Calculated properties

| crystal | symmetry | functional | ρ(300 K) for 8 nm × 8 nm wire from r2SCAN [μΩ cm] |
|---|---|---|---|
| Zr2Si | I4/mcm, tetragonal | DFT-r2SCAN | 20.0 |
| LaMo2Si2C | P4/mmm, tetragonal | DFT-r2SCAN | 64.3 |